Calculated properties

lone O ad-atom on V(110)
functional: PBEsol
remark: the same calculation in r2SCAN+rVV10 missed its lab check on barriers
E_d (hopping, easiest direction): 0.562 eV

amorphous Ga-Zn mixed oxide with a molar Ga-to-Zn ratio of 1:1, Ga atom (bonded to 4 O; 2.42 Å from the defect) at an O vacancy (charge +2; the missing O was bonded to 2 Ga and 1 Zn; nearest metals Zn at 1.8 Å, Ga at 2.0 Å, Ga at 2.4 Å, Ga at 3.0 Å and Zn at 3.2 Å)
functional: r2SCAN
remark: not checked against measurements; a learned potential made the glass; without the cell's charged background, about 0.2 eV higher per unit of positive charge; with the core hole its sign may differ
Ga 1s XPS binding energy shift (initial-state approximation) referenced to the mean of all Ga sites in the defect-free film: 0.44 eV
defect-induced initial-state shift in the Ga 1s binding energy of the same atom: 0.52 eV

hydroxylated cubic bixbyite In2O3(111) with 3.4 bridging OH groups per nm², reaction OH* + H2S → SH* + H2O (surface group's replacement), surface supercell of 1.78 nm²
functional: HSE06-D3(BJ)//r2SCAN+rVV10
remark: not checked against measurements; a barrierless path may exist; the product isn't quite the equation's; the saddle may be that of another motion
ΔE‡ (from an intermediate): 0.17 eV
relative energy of the transition state (zero = separated reactants): -0.59 eV
E_b,rev from an intermediate state: 0.71 eV
overall reaction barrier, maximum energy rise from any state to a subsequent state, including product desorption: 0.50 eV

zinc-blende GaAs (F-43m), Si on As's site next to a vacancy of As, charge +1, spin 1/2, about Cs symmetry
functional: DD-PBE0 on HSE06 geometries
remark: this charge is never the stable one
total spin population on the As atoms: 0.25 electrons
total spin population on the Ga atoms: 0.74 electrons
total spin population on the Si atoms: 0.00 electrons